DFT results

Crystal & Space group & Case & Method & Remark & Top optical phonon [cm⁻¹] \\
\hline
NbPt3 & Pm-3m & +1% biaxial strain in the (001) plane, other dimensions held & GGA-PBEsol & without LO-TO splitting & 159 \\